Tl2SeI4 [I4/mmm] by optB88-vdW => bulk modulus B_0 14 GPa
cubic WMoPtAl [#216] by HSE => bulk modulus B_0 247 GPa
InGaAl3P5 [R3m] by PET-MAD-S 1.6 (machine-learned potential) => bulk modulus B_0 76 GPa
Sr2PdAl2Ga [P-6m2] by GGA-PBEsol => bulk modulus B_0 49 GPa
InAlGa3PAs4 [Cm] by PET-OMAD-S (machine-learned potential) => bulk modulus B_0 64 GPa
orthorhombic ordered Zr0.5Ti0.5Si [#31] by SevenNet-l3i5 (machine-learned potential) => bulk modulus B_0 143 GPa
tetragonal Cd2SnGeN4 [#82] by HSE => bulk modulus B_0 150 GPa
orthorhombic MoPt5 [#65] by GGA-PBEsol => bulk modulus B_0 289 GPa
cubic ordered Ta0.5Nb0.5Mo [#216] by GGA-PBEsol => bulk modulus B_0 240 GPa
orthorhombic Y2InSn [#38] by PET-OMAD-S (machine-learned potential) => bulk modulus B_0 63 GPa
trigonal BaMgPd2In2 [#164] by HSE => bulk modulus B_0 51 GPa
orthorhombic W5Ru3 [#65] by HSE => bulk modulus B_0 325 GPa
rhombohedral SrGeS2 [#166] by GGA-PBEsol => bulk modulus B_0 61 GPa
monoclinic ordered PbGe1.5Si1.5 [#6] by GGA-PBEsol => bulk modulus B_0 58 GPa
monoclinic YAgS2 [#5] by PET-OMat-S+D3(BJ) (machine-learned potential) => bulk modulus B_0 72 GPa
rhombohedral LaScIn2O6 [#148] by optPBE-vdW => bulk modulus B_0 117 GPa
tetragonal Lu2Ga [#139] by MACE-MPA-0 (machine-learned potential) => bulk modulus B_0 57 GPa
trigonal CaCu2AgZn2 [#164] by GGA-PBEsol => bulk modulus B_0 71 GPa
BeHgZnTe3 [Imm2] by PET-OMAD-S (machine-learned potential) => bulk modulus B_0 49 GPa
In2AgSn2 [P3m1] by GGA-PBEsol => bulk modulus B_0 52 GPa
tetragonal MoPt3 [#123] by r²SCAN => bulk modulus B_0 277 GPa
tetragonal EuNiZnAl2 [#107] by PET-OMat-S (machine-learned potential) => bulk modulus B_0 73 GPa
monoclinic Na2ZnSnSe2S2 [#5] by PET-OMat-S (machine-learned potential) => bulk modulus B_0 33 GPa
Zr4TiZn [P4/mmm] by GGA-PBEsol => bulk modulus B_0 103 GPa
monoclinic Cu2B2STe2Se [#5] by GGA-PBEsol => bulk modulus B_0 90 GPa
tetragonal Na2LiAlI4 [#139] by GGA-PBEsol => bulk modulus B_0 19 GPa
Cs2TeBr3Cl3 [Cm] by GGA-PBEsol (remark: doubtful: it relaxed to a cell whose proportions differ from the given one's by over 8%) => bulk modulus B_0 11 GPa
monoclinic TaMoIr10 [#12] by PET-OMat-S (machine-learned potential) => bulk modulus B_0 325 GPa
In3GaSb4 [I-42m] by r²SCAN => bulk modulus B_0 46 GPa
orthorhombic ZrHf3CN3 [#38] by GGA-PBEsol => bulk modulus B_0 271 GPa
SrTiV2O8 [P-3m1] by GGA-PBEsol => bulk modulus B_0 81 GPa
tetragonal KRbH2F4 [#97] by vdW-DF2 => bulk modulus B_0 34 GPa